With r²SCAN+rVV10, we obtain for ZnHfN₂ [P3m1, No. 156] a computed band gap of 2.6 eV.